First-principles data

Ir2PtAl3 in P4/mmm
functional: DFT-LDA
formation energy: -0.98 eV per atom

Mn₃Si₂Te₆ in P3̄1c
functional: MS0
remark: not the ground state; doubtful: it includes the strain energy of another functional's geometry
formation energy: -0.22 eV per atom

Bi₄SnS₇ in Cm, -3% uniaxial strain along [100]
functional: WC
hole mass (harmonic mean over directions): 0.373 m_e

H₄GeNBr₃ in R3
functional: OFR2
onset of strong absorption (10 per μm): 2.727 eV
reflectance at 589 nm: 15.43 %
refractive index at 589 nm: 2.294
extinction coefficient at 589 nm: 0.002
refractive index at 193 nm: 1.658
extinction coefficient at 193 nm: 0.966

AlHgSbSe in R3m
functional: DFT (PBEsol)
volume: 29.0 Å³ per atom

Ir2PtMn in Pmmm, on the lattice of Co2PtMn
functional: HSE06 hybrid DFT
density of states within about 0.4 eV of the Fermi level: 0.695 states/eV per atom

ordered In₀.₂₅Sc₀.₂₅Al₀.₅N in P3m1
functional: DFT-LDA
hole mass (harmonic mean over directions): 0.587 m_e

ordered CdS₀.₂₅Se₀.₅Te₀.₂₅ in P4̄m2
functional: MACE-MPA-0+D3(BJ) (machine-learned potential)
elastic constant C44: 19.74 GPa
Poisson's ratio (Hill average): 0.378
longitudinal speed of sound in a polycrystal: 3.395 km/s
transverse speed of sound in a polycrystal: 1.505 km/s
elastic Debye temperature: 163.9 K